gas-phase dissociative ionization e⁻ + SiMe(OH) → Si(OH) + CH3⁺ + 2 e⁻ by B2GP-PLYP-D3(BJ)//ωB97X-D3(BJ) (remark: not checked against measurements) => reaction threshold energy from thermochemistry at 0 K 12.85 eV
gas-phase electron-impact dissociative ionization e + SbO2F → SbO2⁺ + F + 2e by r2SCAN-D4//ωB97X-D3(BJ) (remark: not checked against measurements; a ground state's spin is unsure) => reaction threshold energy from thermochemistry at 0 K 13.69 eV
electron-attachment-induced cleavage of vapor-phase TaF2 into neutral TaF and the atomic fluorine anion by CCSD(T)//ωB97X-D3(BJ) (remark: not checked against measurements; a ground state's spin is unsure; spin-contaminated) => reaction threshold energy from thermochemistry at 0 K 3.11 eV
gas-phase dissociative ionization e⁻ + WEtCl5 → WEtCl4 + Cl⁺ + 2 e⁻ by ωB97M-V//ωB97X-D3(BJ) (remark: not checked against measurements) => reaction threshold energy from thermochemistry at 0 K 14.74 eV
e + W(C2H4)(CO)5 → C2H4 + W(CO)5+ + 2e (dissociative ionization, gas phase) by ωB97M-V//ωB97X-D3(BJ) (remark: not checked against measurements; far from the other functionals) => reaction threshold energy from thermochemistry at 0 K 9.38 eV
F⁻ + V channel in DEA to gaseous VF by PBE0-D3(BJ)//ωB97X-D3(BJ) (remark: not checked against measurements; a ground state's spin is unsure) => reaction threshold energy from thermochemistry at 0 K 2.70 eV
formation of the RhF⁺/NH2⁻ ion pair in electron collisions with free RhF(NH2) molecules by CCSD(T)//ωB97X-D3(BJ) (remark: not checked against measurements; a ground state's spin is unsure) => reaction threshold energy from thermochemistry at 0 K 11.25 eV
reaction Bi(SiH3)(g) + e⁻ → Bi⁺(g) + SiH3⁻(g) + e⁻ by PBE0-D3(BJ)//ωB97X-D3(BJ) (remark: not checked against measurements; an atom's spin-orbit lowering may be too small) => reaction threshold energy from thermochemistry at 0 K 8.08 eV
reaction SiF4(py)(g) + e⁻ → SiF4⁻(g) + C5H5N(g), py: pyridine by r2SCAN-D4//ωB97X-D3(BJ) (remark: not checked against measurements) => reaction threshold energy from thermochemistry at 0 K 0.65 eV
gas-phase dissociative ionization e⁻ + AlCl(OSiMe3) → AlCl + OSiMe3⁺ (rearranged) + 2 e⁻ by ωB97M-V//ωB97X-D3(BJ) (remark: not checked against measurements) => reaction threshold energy from thermochemistry at 0 K 9.42 eV
gas-phase dissociative ionization e⁻ + iPrNH2 → (CH3)2CNH2 + H⁺ + 2 e⁻, parent molecule: isopropylamine by CCSD(T)//ωB97X-D3(BJ) => reaction threshold energy from thermochemistry at 0 K 17.47 eV
the gas-phase dissociative electron attachment e⁻ + HfS2 → HfS⁻ + S by PBE0-D3(BJ)//ωB97X-D3(BJ) (remark: not checked against measurements) => reaction threshold energy from thermochemistry at 0 K 3.47 eV
gas-phase dissociative ionization e⁻ + AlMe(NMe3) → Al(NMe3) + CH3⁺ + 2 e⁻ by CCSD(T)//ωB97X-D3(BJ) (remark: not checked against measurements) => reaction threshold energy from thermochemistry at 0 K 12.78 eV
gas-phase reaction e + ZrF4(C2H4) → C2H4⁺ + ZrF4 + 2e by ωB97M-V//ωB97X-D3(BJ) (remark: not checked against measurements) => reaction threshold energy from thermochemistry at 0 K 10.56 eV
F⁻ + Sr channel in DEA to gaseous SrF by CCSD(T)//ωB97X-D3(BJ) (remark: not checked against measurements) => reaction threshold energy from thermochemistry at 0 K 2.10 eV
gas-phase dissociative ionization e⁻ + PH2(OMe) → PH(OMe) + H⁺ + 2 e⁻ by CCSD(T)//ωB97X-D3(BJ) (remark: not checked against measurements) => reaction threshold energy from thermochemistry at 0 K 16.90 eV
gas-phase dissociative ionization e⁻ + Cu(OEt) → Cu + OEt⁺ (rearranged) + 2 e⁻ by CCSD(T)//ωB97X-D3(BJ) (remark: not checked against measurements) => reaction threshold energy from thermochemistry at 0 K 9.04 eV
gas-phase dissociative ionization e⁻ + SiCl2(NHMe2) → SiCl2 + HNMe2⁺ + 2 e⁻ by B2GP-PLYP-D3(BJ)//ωB97X-D3(BJ) (remark: not checked against measurements) => reaction threshold energy from thermochemistry at 0 K 9.40 eV
appearance of H⁺ from gaseous SiH2Cl2 under electron impact (co-products: SiHCl2 + 2 e⁻) by B2GP-PLYP-D3(BJ)//ωB97X-D3(BJ) (remark: not checked against measurements) => reaction threshold energy from thermochemistry at 0 K 17.37 eV
the gas-phase dissociative electron attachment e⁻ + SnH(OH)3 → Sn(OH)3⁻ + H by r2SCAN-D4//ωB97X-D3(BJ) (remark: not checked against measurements) => reaction threshold energy from thermochemistry at 0 K 0.01 eV
gas-phase dissociative electron attachment e⁻ + PdCp → Pd⁻ + Cp by ωB97M-V//ωB97X-D3(BJ) (remark: not checked against measurements; a structure keeps a stray imaginary mode) => reaction threshold energy from thermochemistry at 0 K 1.52 eV
gas-phase dissociative electron attachment e⁻ + SiMe3(OEt) → SiMe3 + OEt⁻ by r2SCAN-D4//ωB97X-D3(BJ) (remark: not checked against measurements) => reaction threshold energy from thermochemistry at 0 K 3.19 eV
dissociative electron attachment to gas-phase PtF producing Pt⁻ and F by r2SCAN-D4//ωB97X-D3(BJ) (remark: not checked against measurements) => reaction threshold energy from thermochemistry at 0 K 1.53 eV
gas-phase dissociative electron attachment e⁻ + BMe2(SMe) → BMe(SMe)⁻ + CH3 by ωB97M-V//ωB97X-D3(BJ) (remark: not checked against measurements) => reaction threshold energy from thermochemistry at 0 K 3.88 eV
appearance of Br⁺ from gaseous InClBr2 under electron impact (co-products: InClBr + 2 e⁻) by r2SCAN-D4//ωB97X-D3(BJ) (remark: not checked against measurements) => reaction threshold energy from thermochemistry at 0 K 14.94 eV
the gas-phase dissociative ionization e⁻ + Te2 → Te⁺ + Te + 2 e⁻, parent molecule: ditellurium by ωB97M-V//ωB97X-D3(BJ) (remark: not checked against measurements) => reaction threshold energy from thermochemistry at 0 K 11.15 eV
e + B(SiCl3)Cl2 → SiCl3 + BCl2+ + 2e (dissociative ionization, gas phase) by CCSD(T)//ωB97X-D3(BJ) (remark: not checked against measurements) => reaction threshold energy from thermochemistry at 0 K 11.11 eV
formation of the GaCl(OH2)⁺/Cl⁻ ion pair in electron collisions with free GaCl2(OH2) molecules by r2SCAN-D4//ωB97X-D3(BJ) (remark: not checked against measurements) => reaction threshold energy from thermochemistry at 0 K 7.48 eV
gas-phase ion-pair formation e⁻ + pyrazine → C4H3N2⁺ (SMILES [c]1cnccn1) + H⁻ + e⁻ by CCSD(T)//ωB97X-D3(BJ) (remark: not checked against measurements) => reaction threshold energy from thermochemistry at 0 K 11.79 eV
the gas-phase dissociative electron attachment e⁻ + GaF3(NCMe) → GaF2(NCMe)⁻ (as loosely held pieces) + F, NCMe: acetonitrile by B2GP-PLYP-D3(BJ)//ωB97X-D3(BJ) (remark: not checked against measurements) => reaction threshold energy from thermochemistry at 0 K 2.86 eV
electron-attachment-induced cleavage of vapor-phase OsF3 into neutral OsF2 and the atomic fluorine anion by PBE0-D3(BJ)//ωB97X-D3(BJ) (remark: not checked against measurements) => reaction threshold energy from thermochemistry at 0 K 0.51 eV
gas-phase ion-pair formation e⁻ + RuCp(allyl)(CO) → Ru(allyl)(CO)⁺ + Cp⁻ + e⁻ by B2GP-PLYP-D3(BJ)//ωB97X-D3(BJ) (remark: not checked against measurements) => reaction threshold energy from thermochemistry at 0 K 9.81 eV